{"formula": "bare Ru(0001)", "case": "reaction Ru(dmpd)2 → C14H21Ru* + H* (by C-H scission; Ru(dmpd)2 = bis(2,4-dimethylpentadienyl)ruthenium) at a full inhibitor layer of butanethiol (bound by BuSH → C4H9S* + ½ H2; 5.7 per nm²), less one molecule per cell,, 1.57 nm² cell", "xc": "r2SCAN+rVV10", "remark": "not checked against measurements; a product has no bond to the surface, and might desorb", "reaction energy from the separated reactants to the adsorbed products [eV]": 0.53}
{"formula": "N2H4* + Br* → NH2NH* + HBr* over Mo(110) at an Br precoverage of 3.6 per nm²", "case": "lateral cell area: 1.12 nm²", "xc": "optB88-vdW//rev-vdW-DF2", "remark": "not checked against measurements", "ΔE_rxn (species adsorbed separately) [eV]": 1.33}